Computed values

Q: What does B3LYP-D4/C-PCM with no outer waters give for aqueous [SbF5(OH)]⁻ (octahedral, singlet)?
A: The shortest bond distance d(Sb–F) is 1.943 angstrom, the greatest distance from Sb to a bonded F atom is 1.949 angstrom and the length of the Sb–O(H) bond is 1.955 angstrom.